First-principles data

Compound	System	Method	Remark	Result
vacancy-compensated Fe-doped Pca2₁ HfO2, Fe on 12.5% of cation sites and vacancies on 3.12% of O sites	stress-free, one quasi-random Hf28Fe4O62 cell	r2SCAN+rVV10	-	Q_Bader(Fe), mean 1.87 e; Q_Bader(Hf), mean 2.72 e; Q_Bader(O), mean -1.35 e
vacancy-compensated Fe-doped ZrO2 in the antipolar Pbca structure, 12.5% Fe on cation sites, 3.12% V_O on O sites	stress-free, one quasi-random Zr28Fe4O62 cell	r2SCAN+rVV10	-	Q_Bader(Fe), mean 1.88 e; Q_Bader(Zr), mean 2.68 e; Q_Bader(O), mean -1.33 e
P21/c Hf0.5Zr0.5O2 with 18.8% of the cations replaced by Fe, charge-balanced by O vacancies at 4.69% site concentration	stress-free, one quasi-random Hf13Zr13Fe6O61 cell	r2SCAN+rVV10	an electronic state is unsure	Q_Bader(Fe), mean 1.86 e; Q_Bader(Hf), mean 2.71 e; Q_Bader(Zr), mean 2.68 e; Q_Bader(O), mean -1.33 e